Relaxed structures from a DFT study of these cases:
- a 2-atom Nb cluster on monolayer MoSe2
- a single Nb adatom on monolayer MoSe2
- a 3-atom Nb cluster on monolayer MoSe2
- a 4-atom Nb cluster on monolayer MoSe2
- a 5-atom Nb cluster on monolayer MoSe2
- a 6-atom Nb cluster on monolayer MoSe2

They can include metastable forms and reference structures, such as a clean host or a free molecule. Learned potentials proposed many of the starting structures, and made any amorphous part.

A slab (Mo16Nb3Se32, net moment 1 μB), relaxed in rev-vdW-DF2:
51
Lattice="13.2148 0 0 6.6074 11.4444 0 0 0 21.7994" pbc="T T F"
Se 1.63 0.939 1.912
Se 8.282 0.939 1.912
Se 4.954 0.953 1.886
Se 3.305 3.842 1.915
Se 6.606 3.842 1.912
Se 9.887 9.526 1.912
Se 13.24 9.524 1.915
Se 9.948 3.836 2.05
Se 13.178 3.836 2.05
Se 11.562 6.634 2.05
Se 4.956 6.676 1.985
Se 6.607 9.537 1.985
Se 16.518 9.536 1.986
Se 11.563 1.034 2.063
Se 8.328 6.635 2.063
Se 14.799 6.637 2.062
Mo 3.307 0.002 3.574
Mo 6.603 0.004 3.572
Mo 1.718 2.822 3.586
Mo 8.192 2.822 3.585
Mo 4.957 2.855 3.572
Mo 11.562 8.66 3.586
Mo 0.03 0.006 3.654
Mo 9.881 0.006 3.654
Mo 3.313 5.695 3.655
Mo 6.598 5.693 3.654
Mo 4.955 8.583 3.661
Mo 8.279 8.607 3.653
Mo 14.848 8.605 3.656
Mo 11.563 2.945 3.77
Mo 9.984 5.68 3.77
Mo 13.143 5.681 3.768
Se 4.956 0.954 5.239
Se 1.712 0.934 5.292
Se 8.198 0.935 5.291
Se 3.351 3.771 5.289
Se 6.561 3.771 5.292
Se 4.956 6.667 5.329
Se 6.616 9.541 5.328
Se 16.511 9.543 5.328
Se 9.924 9.598 5.292
Se 13.2 9.6 5.29
Se 11.563 0.919 5.366
Se 8.229 6.694 5.366
Se 14.896 6.692 5.366
Se 9.682 3.682 5.477
Se 13.444 3.683 5.48
Se 11.564 6.941 5.48
Nb 11.561 3.322 7.112
Nb 10.309 5.49 7.112
Nb 12.809 5.488 7.118

A slab (Mo16Nb3Se32, net moment 1 μB), relaxed in PBEsol:
51
Lattice="13.0708 0 0 6.5354 11.3196 0 0 0 21.5617" pbc="T T F"
Se 11.441 0.939 1.95
Se 6.529 3.781 1.949
Se 9.804 3.772 1.942
Se 8.167 6.611 1.949
Se 11.438 6.587 1.931
Se 9.795 9.437 1.945
Se 1.634 0.94 1.954
Se 4.901 0.948 1.965
Se 8.171 0.947 1.955
Se 3.274 3.775 1.96
Se 13.075 3.767 1.954
Se 4.895 6.611 1.956
Se 14.709 6.599 1.95
Se 6.531 9.43 1.957
Se 13.079 9.43 1.951
Se 16.339 9.429 1.957
Mo 6.541 0.001 3.614
Mo 1.639 2.824 3.62
Mo 4.906 2.841 3.626
Mo 8.17 2.848 3.606
Mo 11.433 2.827 3.613
Mo 3.267 5.661 3.624
Mo 6.533 5.667 3.612
Mo 9.805 5.659 3.605
Mo 13.069 5.66 3.611
Mo 8.168 8.492 3.617
Mo 11.43 8.47 3.585
Mo 14.707 8.48 3.62
Mo 17.971 8.492 3.624
Mo 6.536 11.317 3.619
Mo 9.798 11.317 3.62
Mo 16.343 11.318 3.616
Se 1.63 0.94 5.287
Se 4.893 0.946 5.298
Se 11.441 0.945 5.283
Se 8.184 0.959 5.281
Se 3.263 3.778 5.288
Se 6.543 3.793 5.284
Se 9.807 3.782 5.277
Se 13.069 3.772 5.274
Se 4.904 6.604 5.285
Se 8.172 6.602 5.273
Se 11.432 6.597 5.272
Se 14.701 6.593 5.285
Se 6.537 9.433 5.287
Se 9.829 9.425 5.283
Se 13.055 9.408 5.304
Se 16.313 9.443 5.303
Nb 11.948 10.626 7.381
Nb 14.364 10.737 7.455
Nb 13.233 11.282 9.304

A slab (Mo16Nb3Se32, net moment 1 μB), relaxed in rev-vdW-DF2:
51
Lattice="13.2148 0 0 6.6074 11.4444 0 0 0 21.7994" pbc="T T F"
Se 1.649 0.954 1.979
Se 4.955 0.96 1.993
Se 8.258 0.957 1.981
Se 11.569 0.953 1.976
Se 3.308 3.817 1.992
Se 6.603 3.82 1.982
Se 9.912 3.816 1.976
Se 13.219 3.813 1.989
Se 4.952 6.677 1.985
Se 8.258 6.677 1.981
Se 11.565 6.664 1.973
Se 14.869 6.674 1.987
Se 6.606 9.535 1.981
Se 9.907 9.536 1.975
Se 13.222 9.531 1.988
Se 16.519 9.529 1.981
Mo 8.262 2.875 3.648
Mo 11.556 8.568 3.638
Mo 16.527 11.44 3.645
Mo 6.61 -0.001 3.653
Mo 1.656 2.856 3.661
Mo 4.958 2.874 3.668
Mo 11.56 2.858 3.654
Mo 3.304 5.724 3.663
Mo 6.607 5.727 3.655
Mo 9.912 5.72 3.652
Mo 13.213 5.724 3.658
Mo 4.958 8.583 3.655
Mo 8.257 8.584 3.653
Mo 14.875 8.577 3.662
Mo 6.608 11.443 3.655
Mo 9.899 11.442 3.65
Se 1.647 0.949 5.334
Se 4.933 0.964 5.341
Se 8.274 0.957 5.318
Se 11.566 0.953 5.329
Se 3.298 3.822 5.34
Se 6.615 3.83 5.336
Se 9.915 3.819 5.331
Se 13.213 3.813 5.327
Se 4.959 6.679 5.333
Se 8.26 6.677 5.324
Se 11.558 6.671 5.329
Se 14.867 6.669 5.338
Se 6.608 9.537 5.33
Se 9.921 9.534 5.329
Se 16.51 9.546 5.345
Se 13.203 9.519 5.353
Nb 12.208 10.886 7.488
Nb 14.632 11.021 7.634
Nb 6.854 0.512 9.3

A slab (Mo16Nb4Se32, net moment 2 μB), relaxed in r2SCAN+rVV10:
52
Lattice="13.2152 0 0 6.6076 11.4447 0 0 0 21.8" pbc="T T F"
Se 1.638 0.918 1.981
Se 11.563 0.935 2.017
Se 4.987 0.963 1.96
Se 8.269 0.95 1.999
Se 3.321 3.837 1.969
Se 6.606 3.825 2.009
Se 9.892 3.821 1.995
Se 13.188 3.825 1.978
Se 4.962 6.694 2.011
Se 8.247 6.686 2.019
Se 11.565 6.66 1.998
Se 14.864 6.678 1.992
Se 9.909 9.484 1.972
Se 13.221 9.529 1.992
Se 16.52 9.529 2.006
Se 6.601 9.562 2.056
Mo 1.66 2.868 3.586
Mo 4.945 2.854 3.648
Mo 11.54 2.855 3.642
Mo 11.569 8.57 3.647
Mo 9.964 11.402 3.584
Mo 13.218 11.44 3.643
Mo 13.201 0.037 3.698
Mo 8.252 2.858 3.661
Mo 6.598 5.726 3.676
Mo 9.906 5.725 3.661
Mo 13.225 5.727 3.656
Mo 16.51 5.741 3.652
Mo 8.273 8.585 3.682
Mo 14.863 8.576 3.659
Mo 18.15 8.584 3.679
Mo 16.512 11.426 3.66
Se 4.949 0.943 5.305
Se 8.246 0.945 5.312
Se 1.824 1.019 5.28
Se 3.267 3.819 5.3
Se 6.59 3.804 5.318
Se 9.9 3.824 5.31
Se 13.237 3.776 5.309
Se 4.942 6.671 5.332
Se 8.262 6.67 5.331
Se 11.569 6.671 5.317
Se 14.861 6.673 5.328
Se 9.936 9.543 5.306
Se 13.212 9.534 5.307
Se 16.499 9.532 5.333
Se 11.496 1.019 5.388
Se 6.611 9.539 5.371
Nb 13.4 0.388 7.117
Nb 2.592 1.233 7.711
Nb 13.485 2.728 7.726
Nb 2.574 3.469 7.88

A slab (Mo16Nb4Se32, net moment 2 μB), relaxed in r2SCAN+rVV10:
52
Lattice="13.2152 0 0 6.6076 11.4447 0 0 0 21.8" pbc="T T F"
Se 11.551 0.946 1.976
Se 1.654 0.952 2.001
Se 4.981 0.968 1.98
Se 8.262 0.956 1.998
Se 3.321 3.831 2.005
Se 6.601 3.824 2.021
Se 9.884 3.826 1.976
Se 13.203 3.828 1.964
Se 4.947 6.681 2.039
Se 8.246 6.678 2.019
Se 11.551 6.682 1.982
Se 14.891 6.68 1.998
Se 6.598 9.52 2.011
Se 9.907 9.52 1.979
Se 13.224 9.535 1.999
Se 16.527 9.53 2.014
Mo 11.533 2.869 3.613
Mo 14.867 2.9 3.622
Mo 13.214 5.746 3.625
Mo 11.56 8.581 3.644
Mo 9.963 11.419 3.62
Mo 19.794 11.431 3.641
Mo 6.611 0.003 3.652
Mo 4.955 2.845 3.671
Mo 8.262 2.863 3.66
Mo 6.601 5.726 3.685
Mo 9.912 5.718 3.655
Mo 16.509 5.718 3.692
Mo 8.269 8.591 3.669
Mo 14.87 8.579 3.663
Mo 18.165 8.588 3.692
Mo 16.513 11.444 3.651
Se 1.696 0.896 5.3
Se 4.963 0.938 5.319
Se 8.26 0.953 5.316
Se 11.573 0.985 5.318
Se 6.611 3.805 5.325
Se 9.923 3.813 5.315
Se 13.188 3.826 5.259
Se 4.948 6.675 5.346
Se 8.272 6.676 5.324
Se 11.569 6.677 5.307
Se 14.844 6.675 5.329
Se 9.929 9.544 5.317
Se 13.211 9.535 5.305
Se 16.503 9.547 5.333
Se 3.292 3.785 5.356
Se 6.624 9.551 5.354
Nb 1.743 2.338 7.538
Nb 7.509 11.29 7.525
Nb 13.118 3.657 7.828
Nb 12.441 1.306 7.922

A slab (Mo16Nb4Se32, net moment 2 μB), relaxed in r2SCAN+rVV10:
52
Lattice="13.2152 0 0 6.6076 11.4447 0 0 0 21.8" pbc="T T F"
Se 1.665 0.918 1.977
Se 4.957 0.936 2.017
Se 8.25 0.95 1.999
Se 11.532 0.961 1.959
Se 3.334 3.827 1.974
Se 6.629 3.821 1.993
Se 9.914 3.824 2.008
Se 13.198 3.839 1.969
Se 4.953 6.662 2.001
Se 8.272 6.684 2.019
Se 11.558 6.693 2.011
Se 14.871 6.68 1.993
Se 6.611 9.484 1.97
Se 13.215 9.529 2.008
Se 16.514 9.53 1.993
Se 9.918 9.559 2.052
Mo 4.979 2.858 3.641
Mo 11.573 2.853 3.648
Mo 14.862 2.87 3.583
Mo 4.951 8.573 3.649
Mo 16.516 11.442 3.644
Mo 19.77 11.403 3.583
Mo 3.315 0.032 3.692
Mo 8.267 2.858 3.662
Mo 6.613 5.723 3.662
Mo 9.92 5.725 3.676
Mo 13.224 5.744 3.653
Mo 16.506 5.726 3.659
Mo 8.248 8.586 3.682
Mo 11.583 8.584 3.679
Mo 14.871 8.577 3.662
Mo 13.223 11.427 3.661
Se 8.273 0.947 5.315
Se 11.57 0.943 5.307
Se 1.48 1.021 5.273
Se 3.284 3.776 5.31
Se 6.619 3.823 5.313
Se 9.929 3.803 5.32
Se 13.255 3.818 5.3
Se 4.949 6.672 5.315
Se 8.258 6.671 5.33
Se 11.575 6.671 5.334
Se 14.871 6.673 5.331
Se 6.586 9.546 5.308
Se 13.234 9.533 5.335
Se 16.523 9.536 5.309
Se 5.016 1.016 5.383
Se 9.909 9.536 5.373
Nb 3.104 0.375 7.111
Nb 0.724 1.229 7.709
Nb 3.032 2.735 7.725
Nb 13.957 3.479 7.875

A slab (Mo16Nb4Se32, net moment 2 μB), relaxed in r2SCAN+rVV10:
52
Lattice="13.2152 0 0 6.6076 11.4447 0 0 0 21.8" pbc="T T F"
Se 1.643 0.958 1.993
Se 4.945 0.955 1.973
Se 8.271 0.955 1.973
Se 11.571 0.957 1.993
Se 3.293 3.825 1.996
Se 6.607 3.825 1.992
Se 9.922 3.826 1.996
Se 13.215 3.823 2.012
Se 4.959 6.673 2.008
Se 8.256 6.673 2.009
Se 11.563 6.679 2.018
Se 14.867 6.678 2.018
Se 6.607 9.534 2.003
Se 9.906 9.519 1.988
Se 13.215 9.53 2.002
Se 16.523 9.519 1.988
Mo 6.608 0.01 3.629
Mo 4.951 2.865 3.634
Mo 8.264 2.867 3.634
Mo 9.899 11.421 3.63
Mo 16.531 11.422 3.631
Mo 0 0 3.656
Mo 1.655 2.862 3.661
Mo 11.56 2.862 3.661
Mo 3.31 5.723 3.669
Mo 6.607 5.725 3.665
Mo 9.906 5.723 3.669
Mo 13.215 5.727 3.676
Mo 4.956 8.582 3.661
Mo 8.259 8.582 3.661
Mo 11.549 8.594 3.665
Mo 14.882 8.593 3.665
Se 1.657 0.946 5.31
Se 4.956 0.95 5.28
Se 11.558 0.947 5.31
Se 8.259 0.952 5.28
Se 3.313 3.808 5.32
Se 6.609 3.783 5.335
Se 9.903 3.808 5.32
Se 13.215 3.811 5.323
Se 4.96 6.68 5.328
Se 8.255 6.68 5.329
Se 11.559 6.683 5.328
Se 14.872 6.682 5.328
Se 6.607 9.539 5.316
Se 9.903 9.543 5.329
Se 16.527 9.544 5.329
Se 13.215 9.573 5.337
Nb 5.27 0.851 7.919
Nb 7.937 0.882 7.919
Nb 6.589 2.817 7.909
Nb 13.226 10.368 7.922

A slab (Mo16Nb4Se32), relaxed in r2SCAN+rVV10:
52
Lattice="13.2152 0 0 6.6076 11.4447 0 0 0 21.8" pbc="T T F"
Se 1.649 0.971 1.94
Se 4.952 0.974 1.948
Se 8.24 6.669 1.943
Se 11.577 6.664 1.941
Se 6.592 9.524 1.942
Se 9.906 9.534 1.918
Se 13.231 9.524 1.948
Se 11.543 0.951 2.029
Se 3.326 3.821 1.991
Se 9.898 3.798 2.031
Se 13.19 3.801 2.004
Se 4.96 6.678 1.995
Se 14.883 6.692 1.99
Se 8.283 0.969 2.114
Se 6.678 3.767 2.081
Se 16.512 9.621 2.078
Mo 1.665 2.856 3.631
Mo 6.632 5.747 3.65
Mo 13.217 5.736 3.631
Mo 9.898 5.778 3.604
Mo 4.988 8.592 3.648
Mo 8.26 8.584 3.595
Mo 11.554 8.582 3.585
Mo 6.649 11.406 3.603
Mo 9.906 11.437 3.585
Mo 13.128 11.394 3.622
Mo 4.944 2.825 3.662
Mo 11.528 2.84 3.663
Mo 3.31 5.726 3.652
Mo 14.831 8.591 3.661
Mo 9.95 0.086 3.764
Mo 8.354 2.851 3.769
Se 9.906 9.534 5.242
Se 1.684 0.934 5.262
Se 4.886 0.92 5.292
Se 3.297 3.812 5.304
Se 13.223 3.819 5.288
Se 4.967 6.683 5.303
Se 8.269 6.718 5.288
Se 11.563 6.714 5.262
Se 14.861 6.672 5.304
Se 6.648 9.525 5.287
Se 13.152 9.493 5.291
Se 11.766 0.918 5.43
Se 6.592 3.837 5.356
Se 9.983 4.011 5.434
Se 16.531 9.514 5.354
Se 7.928 0.762 5.619
Nb 9.902 0.267 6.977
Nb 8.485 2.72 6.972
Nb 11.051 2.563 7.366
Nb 9.695 1.78 9.212

A slab (Mo16Nb4Se32), relaxed in r2SCAN+rVV10:
52
Lattice="13.2152 0 0 6.6076 11.4447 0 0 0 21.8" pbc="T T F"
Se 1.634 0.947 1.94
Se 8.276 0.948 1.94
Se 4.956 0.962 1.917
Se 3.308 3.835 1.942
Se 6.604 3.835 1.942
Se 9.892 9.529 1.948
Se 13.235 9.529 1.948
Se 11.564 0.983 2.006
Se 9.919 3.835 2.031
Se 13.208 3.834 2.029
Se 4.956 6.672 1.994
Se 6.614 9.515 1.992
Se 16.512 9.514 1.991
Se 8.337 6.64 2.082
Se 11.562 6.649 2.113
Se 14.791 6.641 2.079
Mo 3.308 0.008 3.583
Mo 6.604 0.008 3.584
Mo 1.707 2.845 3.603
Mo 8.204 2.845 3.603
Mo 4.956 2.861 3.595
Mo 3.313 5.69 3.648
Mo 6.598 5.689 3.649
Mo 11.563 8.684 3.623
Mo 6.619 11.436 3.632
Mo 16.508 11.436 3.631
Mo 11.564 2.902 3.665
Mo 4.956 8.577 3.653
Mo 8.285 8.612 3.663
Mo 14.842 8.611 3.663
Mo 9.97 5.646 3.769
Mo 13.158 5.646 3.764
Se 4.955 0.959 5.241
Se 1.686 0.935 5.261
Se 8.226 0.935 5.261
Se 11.563 0.945 5.288
Se 3.335 3.787 5.287
Se 6.576 3.786 5.288
Se 4.955 6.663 5.303
Se 6.607 9.545 5.305
Se 16.52 9.545 5.305
Se 9.906 9.616 5.292
Se 13.221 9.615 5.291
Se 9.775 3.654 5.435
Se 13.35 3.657 5.429
Se 8.232 6.677 5.356
Se 14.893 6.676 5.354
Se 11.564 7.058 5.619
Nb 10.146 5.593 6.971
Nb 12.977 5.591 6.977
Nb 11.565 3.442 7.36
Nb 11.563 4.997 9.214

A slab (Mo16Nb4Se32, net moment 2 μB), relaxed in PBEsol:
52
Lattice="13.0708 0 0 6.5354 11.3196 0 0 0 21.5617" pbc="T T F"
Se 1.654 0.906 1.936
Se 11.402 0.954 1.908
Se 3.301 3.786 1.923
Se 6.555 3.777 1.946
Se 13.054 3.798 1.921
Se 14.709 6.607 1.945
Se 6.539 9.378 1.916
Se 16.331 9.427 1.946
Se 4.896 0.924 1.98
Se 8.154 0.938 1.957
Se 9.807 3.779 1.963
Se 4.898 6.589 1.951
Se 8.183 6.612 1.97
Se 11.432 6.62 1.963
Se 13.069 9.427 1.964
Se 9.811 9.462 2.011
Mo 14.703 2.845 3.541
Mo 19.548 11.276 3.536
Mo 4.922 2.828 3.604
Mo 8.175 2.826 3.622
Mo 11.453 2.818 3.609
Mo 6.54 5.661 3.617
Mo 9.814 5.663 3.634
Mo 13.08 5.68 3.612
Mo 16.327 5.661 3.615
Mo 4.898 8.482 3.604
Mo 8.156 8.496 3.64
Mo 11.456 8.487 3.64
Mo 14.708 8.483 3.621
Mo 13.074 11.302 3.63
Mo 16.336 11.318 3.604
Mo 3.278 0.03 3.672
Se 1.452 1.008 5.218
Se 8.185 0.936 5.283
Se 11.448 0.931 5.277
Se 3.245 3.737 5.277
Se 6.546 3.784 5.279
Se 9.823 3.76 5.283
Se 13.113 3.777 5.27
Se 4.896 6.602 5.277
Se 8.166 6.597 5.293
Se 11.451 6.595 5.3
Se 14.709 6.597 5.298
Se 6.514 9.446 5.275
Se 9.799 9.419 5.345
Se 13.089 9.425 5.304
Se 16.343 9.431 5.274
Se 4.97 1.011 5.36
Nb 3.06 0.33 7.028
Nb 0.711 1.209 7.645
Nb 3.026 2.665 7.65
Nb 13.831 3.449 7.814

A slab (Mo16Nb4Se32, net moment 2 μB), relaxed in rev-vdW-DF2:
52
Lattice="13.2148 0 0 6.6074 11.4444 0 0 0 21.7994" pbc="T T F"
Se 11.531 0.963 1.942
Se 1.666 0.919 1.968
Se 4.952 0.936 2.004
Se 8.246 0.95 1.983
Se 3.332 3.826 1.958
Se 6.628 3.82 1.976
Se 9.917 3.822 1.995
Se 13.201 3.838 1.957
Se 4.953 6.662 1.982
Se 8.273 6.685 2.002
Se 11.559 6.692 1.995
Se 14.87 6.678 1.976
Se 6.61 9.486 1.95
Se 13.214 9.53 1.991
Se 16.512 9.53 1.975
Se 9.918 9.563 2.038
Mo 4.978 2.858 3.641
Mo 14.864 2.872 3.589
Mo 4.952 8.574 3.645
Mo 16.514 11.442 3.642
Mo 19.765 11.401 3.583
Mo 3.314 0.031 3.703
Mo 11.577 2.85 3.651
Mo 8.265 2.858 3.661
Mo 6.612 5.724 3.659
Mo 9.922 5.725 3.675
Mo 13.224 5.743 3.654
Mo 16.507 5.726 3.656
Mo 8.247 8.59 3.68
Mo 11.582 8.582 3.678
Mo 14.87 8.577 3.659
Mo 13.22 11.426 3.663
Se 8.273 0.947 5.33
Se 11.566 0.939 5.324
Se 1.477 1.011 5.282
Se 3.288 3.779 5.324
Se 6.619 3.825 5.328
Se 9.928 3.802 5.334
Se 13.255 3.82 5.322
Se 4.95 6.674 5.328
Se 8.257 6.672 5.343
Se 14.873 6.673 5.347
Se 6.585 9.545 5.324
Se 16.522 9.535 5.323
Se 5.021 1.018 5.4
Se 11.576 6.671 5.35
Se 9.909 9.53 5.391
Se 13.233 9.53 5.351
Nb 3.105 0.37 7.134
Nb 3.061 2.719 7.745
Nb 0.742 1.237 7.751
Nb 13.984 3.494 7.915

A slab (Mo16Nb4Se32, net moment 1.8 μB), relaxed in PBEsol:
52
Lattice="13.0708 0 0 6.5354 11.3196 0 0 0 21.5617" pbc="T T F"
Se 1.628 0.959 1.897
Se 4.896 0.964 1.898
Se 3.291 3.78 1.945
Se 8.152 6.597 1.899
Se 11.448 6.591 1.897
Se 14.722 6.62 1.946
Se 6.521 9.421 1.899
Se 9.795 9.428 1.875
Se 13.086 9.417 1.898
Se 11.407 0.938 1.982
Se 6.608 3.727 2.033
Se 9.783 3.75 1.982
Se 13.048 3.76 1.953
Se 4.907 6.606 1.951
Se 16.335 9.519 2.033
Se 8.197 0.96 2.068
Mo 11.428 8.49 3.546
Mo 9.799 11.312 3.546
Mo 1.645 2.824 3.59
Mo 4.895 2.795 3.62
Mo 11.405 2.812 3.618
Mo 3.275 5.664 3.613
Mo 6.562 5.683 3.61
Mo 9.789 5.708 3.567
Mo 13.071 5.673 3.59
Mo 4.935 8.501 3.61
Mo 8.17 8.49 3.56
Mo 14.671 8.501 3.62
Mo 6.569 11.284 3.567
Mo 12.983 11.269 3.577
Mo 9.841 0.077 3.733
Mo 8.255 2.824 3.734
Se 1.666 0.924 5.231
Se 11.436 6.64 5.231
Se 9.799 9.431 5.212
Se 4.837 0.91 5.261
Se 3.26 3.768 5.269
Se 6.51 3.801 5.327
Se 13.077 3.777 5.253
Se 4.914 6.61 5.271
Se 8.181 6.641 5.261
Se 14.697 6.599 5.269
Se 6.574 9.425 5.26
Se 13.01 9.394 5.261
Se 16.351 9.398 5.327
Se 11.637 0.922 5.395
Se 9.885 3.957 5.396
Se 7.851 0.76 5.534
Nb 9.785 0.24 6.924
Nb 8.367 2.695 6.923
Nb 10.919 2.53 7.356
Nb 9.508 1.718 9.121

A slab (Mo16Nb4Se32, net moment 1.9 μB), relaxed in rev-vdW-DF2:
52
Lattice="13.2148 0 0 6.6074 11.4444 0 0 0 21.7994" pbc="T T F"
Se 1.645 0.967 1.928
Se 4.947 0.973 1.928
Se 8.243 6.67 1.933
Se 11.572 6.663 1.928
Se 6.594 9.526 1.933
Se 9.902 9.532 1.909
Se 13.227 9.52 1.928
Se 11.538 0.95 2.012
Se 3.327 3.822 1.974
Se 9.895 3.796 2.012
Se 13.194 3.803 1.982
Se 4.962 6.68 1.981
Se 14.884 6.693 1.974
Se 8.284 0.968 2.1
Se 6.677 3.771 2.063
Se 16.515 9.618 2.062
Mo 1.665 2.855 3.627
Mo 13.216 5.736 3.628
Mo 9.898 5.769 3.609
Mo 8.259 8.583 3.603
Mo 11.554 8.582 3.588
Mo 6.641 11.41 3.609
Mo 9.905 11.437 3.588
Mo 13.123 11.391 3.614
Mo 4.947 2.825 3.659
Mo 11.532 2.843 3.657
Mo 3.311 5.727 3.652
Mo 6.633 5.746 3.651
Mo 4.989 8.594 3.651
Mo 14.832 8.594 3.659
Mo 9.952 0.077 3.771
Mo 8.347 2.857 3.772
Se 1.682 0.938 5.281
Se 4.89 0.921 5.309
Se 3.297 3.81 5.317
Se 13.226 3.821 5.297
Se 4.968 6.683 5.321
Se 8.271 6.712 5.311
Se 11.564 6.711 5.281
Se 14.859 6.673 5.317
Se 6.645 9.529 5.311
Se 9.907 9.535 5.263
Se 13.153 9.496 5.309
Se 11.754 0.938 5.449
Se 6.584 3.842 5.375
Se 9.993 3.988 5.45
Se 16.53 9.503 5.374
Se 7.947 0.773 5.582
Nb 9.883 0.249 7.007
Nb 8.459 2.714 7.005
Nb 11.004 2.538 7.471
Nb 9.552 1.703 9.222

A slab (Mo16Nb5Se32, net moment 1 μB), relaxed in r2SCAN+rVV10:
53
Lattice="13.2152 0 0 6.6076 11.4447 0 0 0 21.8" pbc="T T F"
Se 11.578 0.933 2.001
Se 1.639 0.973 1.979
Se 4.965 0.952 1.96
Se 8.284 0.956 1.993
Se 3.296 3.828 1.979
Se 6.609 3.799 1.957
Se 9.919 3.8 1.972
Se 13.209 3.832 2.003
Se 4.927 6.691 1.993
Se 8.235 6.694 2.03
Se 11.585 6.688 1.985
Se 14.843 6.671 2.027
Se 9.875 9.548 1.986
Se 16.545 9.523 2.025
Se 13.267 9.556 1.958
Se 6.639 9.511 2.069
Mo 3.294 0.034 3.616
Mo 6.616 0.004 3.632
Mo 1.658 2.874 3.642
Mo 4.956 2.857 3.62
Mo 8.247 2.873 3.637
Mo 11.571 2.85 3.646
Mo 6.542 5.679 3.628
Mo 9.917 5.716 3.617
Mo 11.58 8.645 3.584
Mo 0.025 0.017 3.666
Mo 3.303 5.716 3.659
Mo 13.195 5.711 3.675
Mo 4.959 8.552 3.701
Mo 8.306 8.573 3.711
Mo 14.87 8.59 3.668
Mo 16.533 11.44 3.666
Se 11.569 0.949 5.322
Se 1.677 0.969 5.314
Se 4.961 0.969 5.277
Se 8.257 0.966 5.298
Se 3.313 3.803 5.301
Se 6.581 3.785 5.301
Se 9.943 3.837 5.3
Se 4.946 6.641 5.336
Se 11.425 6.799 5.319
Se 16.517 9.539 5.333
Se 13.219 9.55 5.293
Se 13.199 3.757 5.351
Se 8.173 6.469 5.427
Se 14.865 6.675 5.353
Se 6.616 9.545 5.376
Se 10.03 9.626 5.352
Nb 8.485 8.434 6.97
Nb 12.709 5.678 7.18
Nb 10.828 7.513 7.734
Nb 10.733 4.669 7.788
Nb 8.744 6.109 7.936

A slab (Mo16Nb5Se32, net moment 3 μB), relaxed in r2SCAN+rVV10:
53
Lattice="13.2152 0 0 6.6076 11.4447 0 0 0 21.8" pbc="T T F"
Se 14.849 6.683 1.949
Se 11.576 0.94 2.005
Se 1.653 0.955 2.014
Se 4.957 0.954 2.023
Se 8.278 0.957 1.989
Se 3.342 3.809 1.988
Se 6.598 3.808 2.044
Se 9.898 3.806 2.003
Se 13.202 3.804 1.969
Se 4.995 6.704 1.978
Se 8.251 6.675 2.016
Se 11.534 6.677 1.979
Se 9.898 9.542 2.005
Se 13.21 9.531 1.965
Se 16.537 9.541 1.989
Se 6.613 9.556 2.027
Mo 11.554 2.842 3.642
Mo 14.873 2.887 3.633
Mo 13.191 5.722 3.61
Mo 16.534 5.764 3.58
Mo 11.563 8.582 3.644
Mo 14.862 8.593 3.617
Mo 13.25 11.418 3.625
Mo 13.215 0.017 3.688
Mo 4.956 2.844 3.69
Mo 8.261 2.842 3.668
Mo 6.6 5.733 3.678
Mo 9.908 5.717 3.661
Mo 8.258 8.583 3.674
Mo 18.17 8.585 3.668
Mo 9.902 11.441 3.675
Mo 16.524 11.439 3.659
Se 4.978 0.827 5.341
Se 8.261 0.934 5.317
Se 11.552 0.957 5.333
Se 9.919 3.805 5.317
Se 13.209 3.835 5.304
Se 3.248 3.899 5.326
Se 4.926 6.666 5.326
Se 8.265 6.676 5.328
Se 11.575 6.676 5.303
Se 14.849 6.68 5.272
Se 6.606 9.542 5.333
Se 9.912 9.519 5.32
Se 13.231 9.516 5.297
Se 16.502 9.53 5.309
Se 1.684 1.02 5.367
Se 6.627 3.825 5.384
Nb 4.699 2.687 7.058
Nb 2.459 2.192 7.842
Nb 3.211 4.809 7.816
Nb 13.871 3.78 7.882
Nb 14.567 6.034 7.853

A slab (Mo16Nb5Se32, net moment 1 μB), relaxed in r2SCAN+rVV10:
53
Lattice="13.2152 0 0 6.6076 11.4447 0 0 0 21.8" pbc="T T F"
Se 1.652 0.944 1.989
Se 3.313 3.794 1.997
Se 6.584 3.821 1.959
Se 9.937 3.82 1.959
Se 13.207 3.792 1.996
Se 4.944 6.682 1.964
Se 8.259 6.683 1.954
Se 11.575 6.681 1.964
Se 14.869 6.665 1.972
Se 6.606 9.543 1.971
Se 9.911 9.543 1.971
Se 13.219 9.564 2.024
Se 16.514 9.565 2.026
Se 4.999 0.926 2.056
Se 8.261 0.949 2.06
Se 11.521 0.928 2.056
Mo 8.258 2.942 3.617
Mo 3.306 5.717 3.637
Mo 6.605 5.734 3.614
Mo 9.913 5.733 3.614
Mo 13.214 5.717 3.634
Mo 4.979 8.572 3.631
Mo 8.258 8.58 3.626
Mo 11.538 8.574 3.63
Mo 14.866 8.555 3.637
Mo 6.626 11.417 3.649
Mo 9.893 11.418 3.65
Mo 1.652 2.846 3.652
Mo 4.977 2.878 3.663
Mo 11.541 2.878 3.665
Mo 13.263 11.418 3.721
Mo 16.472 11.421 3.722
Se 1.652 0.943 5.314
Se 3.303 3.82 5.301
Se 13.217 3.821 5.301
Se 6.608 3.871 5.302
Se 9.907 3.871 5.301
Se 14.868 6.645 5.297
Se 4.97 6.666 5.287
Se 8.259 6.679 5.272
Se 11.551 6.667 5.283
Se 6.62 9.514 5.302
Se 9.897 9.514 5.301
Se 4.912 0.961 5.35
Se 11.611 0.96 5.351
Se 13.208 9.413 5.387
Se 16.527 9.41 5.386
Se 8.26 1.25 5.522
Nb 13.402 11.433 7.064
Nb 16.334 11.428 7.064
Nb 14.871 9.332 7.629
Nb 8.26 1.584 8.391
Nb 14.872 10.845 9.405
